Calculated properties

PBEsol+D3 run on zinc-blende CdSe in F-43m, As substituting for Se, 1 in 16 (remark: doubtful: it includes the strain energy of another functional's geometry) finished: energy of substitution = 2.07 eV
PBE run on γ-TaNO(001) surface, 19.2 Å thick (remark: doubtful: it includes the strain energy of another functional's geometry) finished: surface energy per unit area = 1.10 J/m²
PBE run on Ni6In2BiSb in No. 25 finished: E_f = 0.11 eV per atom
rev-vdW-DF2 run on NbSSe in No. 160, free-standing 2D crystal, 4-layer stack (remark: doubtful) finished: workfunction = 5.85 eV
PBEsol run on GeSi5 in No. 51, point defect P_Si (site 2 of 5), 1 of 40 replaced finished: a = 3.870 Å, length of lattice vector b = 3.879 Å, lattice parameter c = 16.35 Å, average of the 4 shortest interatomic distances from the doping site = 2.369 Å, ΔV_atom/V_atom = -0.484 %
r²SCAN run on hexagonal Na3Bi in P63/mmc, neutral Bi vacancy, 24-atom cell finished: average outward movement of the atoms coordinating the defect site = 0.071 Å, maximum atomic displacement in the host lattice = 0.490 Å
RPBE run on Al6AsP5 in No. 157 finished: effective mass of electrons = 0.33 m_0
HSE06 run on Rb2NiO2 in No. 139 finished: magnetic moment per atom = 0.40 Bohr magnetons per atom